Computed values

Within PBE+D3(BJ), a sheet of Sb2SeTe2 (R3m) (2 layers) is found to have an average distance from each atom to its closest neighbor of 2.951 angstrom, a thickness excluding van der Waals radii of 17.04 angstrom and an average spacing between neighboring layers of 9.785 angstrom.
Within PBEsol, a (0001)-oriented slab of nickel (thickness ≈ 12 Å, Cu substituted for the outermost Ni) is found to have a density of states within about 0.2 eV of the Fermi energy of 1.419 states/eV per atom, a DOS spin polarization near E_F of -71.98 % and a highest spin moment of any atom of 0.623 μ_B.
Within PBE, a sheet of PtS2 (P-3m1) (3 layers) is found to have an ionization energy of 5.41 eV.
Within r²SCAN, phosphorus substituting for nitrogen (PN) in rock-salt hafnium mononitride (Fm-3m) (substitution level 1/16) is found to have a density of states within about 0.4 eV of the Fermi energy of 0.285 states/eV per atom.
Within PBEsol, the (010) face of GeSc2SeTe3 (Imm2) (slab thickness = 5.8 Å) is found to have an ionization energy of 4.68 eV.
Within RPBE, TaWCN (Pmm2) is found to have a density of states within about 0.4 eV of the Fermi energy of 0.095 states/eV per atom.
Sn3Si11C2 (Cm) was studied in PBEsol, where its density equals 3.700 g/cm^3, its average distance from each atom to its closest neighbor equals 2.181 angstrom, its unit-cell edge length a equals 26.09 angstrom, its lattice parameter b equals 3.690 angstrom, its length of lattice vector c equals 6.642 angstrom and its β (conventional cell) equals 104.7 °.
Within RPBE, the (010) face of platinum digermanide (Pnnm) (slab thickness = 12.4 Å) is found to have a density of states within about 0.2 eV of the Fermi energy of 0.418 states/eV per atom.